Calculated properties

At the PBEsol level, W incorporated on the Nb sublattice (WNb) in Nb2TaZr (P4/mmm) (25% W substitution) shows a density of states within about 0.4 eV of the Fermi level of 1.390 states/eV per atom.

At the r2SCAN+D3(BJ)-ATM level, N6NbTi4Zr (P3m1) shows a density of states within about 0.4 eV of the Fermi level of 0.400 states/eV per atom.

According to BLYP, Ru incorporated on the Ti sublattice (RuTi) in titanium trifluoride (Pm-3m) (1 of 8 replaced) has a density of states within about 0.4 eV of the Fermi level of 0.446 states/eV per atom, a spin polarisation near the Fermi level of 93.51 %, a net spin moment of the cell of 5.978 μB and a largest spin moment on one atom of 0.953 μB.

According to BEEF-vdW, MnNiPd6S8 (P2/m) has a density of states within about 0.4 eV of the Fermi level of 0.292 states/eV per atom, a spin polarisation near the Fermi level of -20.45 % and a largest spin moment on one atom of 3.724 μB.

At the LDA level, Li incorporated on the Nb sublattice (LiNb) in C15 Co2Nb (1 of 8 replaced) shows a density of states within about 0.4 eV of the Fermi level of 1.414 states/eV per atom.

At the HSE03 level, HfK2O6Ta (Fm-3m) shows a density of states within about 0.4 eV of the Fermi level of 0.426 states/eV per atom.

According to HSE06, Y incorporated on the La sublattice (YLa) (site 2 of 2) in Ir2La6RhRu (R3) (1 of 18 replaced) has a density of states within about 0.4 eV of the Fermi level of 0.459 states/eV per atom.

At the r2SCAN level, Ge incorporated on the Ga sublattice (GeGa) in GaIr2Ni5 (Fmmm) (1 of 4 replaced) shows a density of states within about 0.4 eV of the Fermi level of 1.269 states/eV per atom.

According to PBEsol, a neutral Hf vacancy (next to 4 C and 2 N) in Hf2Ta2C3N (Pmmm) (32-atom cell) has a density of states within about 0.4 eV of the Fermi level of 0.210 states/eV per atom.

At the PBEsol level, neutral interstitial C (C(i)) in bcc sodium (cell size N_atoms = 32) (remark: doubtful) shows a density of states within about 0.4 eV of the Fermi level of 0.521 states/eV per atom.

According to r2SCAN, GaPd5Y (P4/mmm) has a density of states within about 0.4 eV of the Fermi level of 0.361 states/eV per atom.

According to HISS, AuPt (P6_3/mmc) has a density of states within about 0.4 eV of the Fermi level of 0.366 states/eV per atom.